Computed values

Task: estimate the r2SCAN+rVV10 result for Mo(CO)6 adsorbed on a full inhibitor layer of 1,3-dimethylimidazol-2-ylidene (bound by IMe → C5H7N2* + ½ H2; 3.4 per nm²), less one molecule per cell, on clean (110) facet of W (1.48 nm² cell) (remark: the adsorbed molecule has taken so much charge that it has all but reacted).
Answer: shortest carbon–tungsten distance, from the molecule to the surface 1.97 Å, vertical position of the precursor's Mo atom relative to the topmost non-hydrogen atom of the unperturbed layer, positive above -1.7 Å and q_Bader of the adsorbed molecule -4.07 e